Formula & Symmetry & System & Functional & Remark & E_surf with the bulk solid and H2 molecules as reference states [J/m2] \\
\hline
(001)-oriented GeSi3 surface & No. 59 & 16.4 Å layer with hydrogen surface passivation & DFT (PBEsol) & doubtful: the cell's symmetry or starting geometry may have kept it from a lower structure & 0.563 \\
Ge5Si & P-62m & (10-11) surface, 8.8 Å film, hydrogen-capped & DFT (LDA) & doubtful: it includes the strain energy of another functional's geometry & 0.239 \\
(010)-oriented Sn3Ge2Si surface & No. 8 & 4.3 Å layer with hydrogen surface passivation & PET-OMAD-S (machine-learned potential) & - & 0.359 \\
SiSn & P-3m1 & (10-10) surface, 3.7 Å film, hydrogen-capped & DFT (PBEsol) & - & 0.251 \\
(100)-oriented Ge2Si5 surface & No. 12 & 15.7 Å layer with hydrogen surface passivation & SevenNet-l3i5 (machine-learned potential) & - & 0.445 \\
(110)-oriented SnGe2 surface & No. 74 & 9.9 Å layer with hydrogen surface passivation & vdW-DF3-opt2 & doubtful: it includes the strain energy of another functional's geometry & 0.503 \\
(10-11)-oriented lonsdaleite Si surface & - & 4.4 Å layer with hydrogen surface passivation & PET-MAD-S 1.6 (machine-learned potential) & - & 0.384 \\
(001)-oriented Ge2Si surface & No. 5 & 12.1 Å layer with hydrogen surface passivation & DFT (LDA) & doubtful: it includes the strain energy of another functional's geometry & 0.062 \\
(010)-oriented SnGe5 surface & No. 11 & 8.2 Å layer with hydrogen surface passivation & DFT (r2SCAN) & - & 0.324 \\
(110)-oriented SnGe3 surface & No. 25 & 7.1 Å layer with hydrogen surface passivation & r2SCAN+SOC & doubtful: it includes the strain energy of another functional's geometry & 0.450 \\